When Co₂IrPt [#166] is calculated with DFT (r2SCAN), the cobalt 3d density of states at the Fermi energy per eV per cobalt atom is 1.32, the iridium 5d density of states at the Fermi energy per eV per iridium atom is 0.63 and the platinum 5d density of states at the Fermi energy per eV per platinum atom is 0.49. We ran DFT (r2SCAN) on Rh₂Ir₉Pt [#123] and found that its rhodium 4d density of states at the Fermi energy per eV per rhodium atom is 0.95, its iridium 5d density of states at the Fermi energy per eV per iridium atom is 1.07 and its platinum 5d density of states at the Fermi energy per eV per platinum atom is 0.73. When CrHfN₂ [#141] is calculated with DFT (r2SCAN), the chromium 3d density of states at the Fermi energy per eV per chromium atom is 0.69, the hafnium 5d density of states at the Fermi energy per eV per hafnium atom is 0.27 and the nitrogen 2p density of states at the Fermi energy per eV per nitrogen atom is 0.079. When Zr₆RuSn₂ [#189] is calculated with DFT (r2SCAN), the zirconium 4d density of states at the Fermi energy per eV per zirconium atom is 1.25, the ruthenium 4d density of states at the Fermi energy per eV per ruthenium atom is 0.72, the tin 5s density of states at the Fermi energy per eV per tin atom is 0.012 and the tin 5p density of states at the Fermi energy per eV per tin atom is 0.24. When Hf₅N₂ [#15] is calculated with DFT (r2SCAN), the hafnium 5d density of states at the Fermi energy per eV per hafnium atom is 0.67 and the nitrogen 2p density of states at the Fermi energy per eV per nitrogen atom is 0.11. When Mg₃Cu₄Ga₂ [#12] is calculated with DFT (r2SCAN), the copper 3d density of states at the Fermi energy per eV per copper atom is 0.065, the gallium 4s density of states at the Fermi energy per eV per gallium atom is 0.051 and the gallium 4p density of states at the Fermi energy per eV per gallium atom is 0.40. When ordered RuSn₀.₅Ge₀.₅ [#123] is calculated with DFT (r2SCAN), the ruthenium 4d density of states at the Fermi energy per eV per ruthenium atom is 0.24, the tin 5s density of states at the Fermi energy per eV per tin atom is 0.036, the tin 5p density of states at the Fermi energy per eV per tin atom is 0.089, the germanium 4s density of states at the Fermi energy per eV per germanium atom is 0.057 and the germanium 4p density of states at the Fermi energy per eV per germanium atom is 0.041. We ran DFT (r2SCAN) on MgHf₂Rh₂ [#127] and found that its hafnium 5d density of states at the Fermi energy per eV per hafnium atom is 0.81 and its rhodium 4d density of states at the Fermi energy per eV per rhodium atom is 0.32. We ran DFT (r2SCAN) on Hf6Co2N [P21/c] and found that its hafnium 5d density of states at the Fermi energy per eV per hafnium atom is 0.76, its cobalt 3d density of states at the Fermi energy per eV per cobalt atom is 0.66 and its nitrogen 2p density of states at the Fermi energy per eV per nitrogen atom is 0.061. When LaZn₂Si₂ [#139] is calculated with DFT (r2SCAN), the lanthanum 5d density of states at the Fermi energy per eV per lanthanum atom is 0.66, the lanthanum 4f density of states at the Fermi energy per eV per lanthanum atom is 0.13, the zinc 3d density of states at the Fermi energy per eV per zinc atom is 0.015 and the silicon 3p density of states at the Fermi energy per eV per silicon atom is 0.24. We ran DFT (r2SCAN) on Zr₂CBi [#194] and found that its zirconium 4d density of states at the Fermi energy per eV per zirconium atom is 0.57, its carbon 2p density of states at the Fermi energy per eV per carbon atom is 0.066, its bismuth 6s density of states at the Fermi energy per eV per bismuth atom is 0.017 and its bismuth 6p density of states at the Fermi energy per eV per bismuth atom is 0.52. When Sc2Ni4Al3 [Cmce] is calculated with DFT (r2SCAN), the scandium 3d density of states at the Fermi energy per eV per scandium atom is 0.69, the nickel 3d density of states at the Fermi energy per eV per nickel atom is 0.41 and the aluminum 3p density of states at the Fermi energy per eV per aluminum atom is 0.40.